[PBE+D3(BJ)] Sn2SSe3 [P21/m], sheet, 2 layers: mh* (harmonic average over directions) = 0.318 mₑ
[GGA-PBEsol] chalcopyrite CdGeP₂: mh* (harmonic average over directions) = 0.149 mₑ, maximum phonon frequency at Γ (simulation cell) = 377.1 cm⁻¹